- clean Ru(0001) surface, reaction [C4H9S]* + TiCl4 → Cl* + [C4H9S]TiCl3 at a full inhibitor layer of butanethiol (bound by BuSH → C4H9S* + ½ H2; 5.7 per nm²), 1.57 nm² surface unit cell: rev-vdW-DF2//r²SCAN+rVV10 (remark: not checked against measurements; the separated products may be too high) reaction energy (from the separated reactants to the separated products) 1.63 eV